DFT results

Crystal, Case, Method, Result
cubic strontium titanium oxide, Ti-site Ir, r²SCAN, "shortest Ir–O separation, defect charge +3 1.89 Å; off-centre displacement of the Ir atom at charge +3 0.00 Å; shortest Ir–O separation, defect charge +2 1.92 Å; off-centre displacement of the Ir atom at charge +2 0.00 Å; shortest Ir–O separation, defect charge +1 1.91 Å; off-centre displacement of the Ir atom at charge +1 0.00 Å"
zircon (ZrSiO4), Si-site Ir, r²SCAN, "shortest Ir–O separation, defect charge 0 1.86 Å; off-centre displacement of the Ir atom at charge 0 0.02 Å; shortest Ir–O separation, defect charge -2 1.96 Å; off-centre displacement of the Ir atom at charge -2 0.86 Å; shortest Ir–O separation, defect charge -4 1.98 Å; off-centre displacement of the Ir atom at charge -4 0.85 Å"